Calculated properties

At the LDA level, Ti7Ni16Si6 [Fm-3m] (compare: mixture) shows a LDA equilibrium volume of 11.52 Å3/atom and a LDA formation energy of -0.717 eV per atom.

At the r2SCAN level, ZrAl [P6mm] (remark: the magnetic order is undecided) shows a maximum on-site magnetic moment of 0.10 μ_B, a magnetization of 0.00 T, a spin polarization ratio at the Fermi energy (absolute value) of 2 % and a magnetic energy difference ΔE = E_other − EFM (lowest-energy other order) of 1 meV per magnetic atom.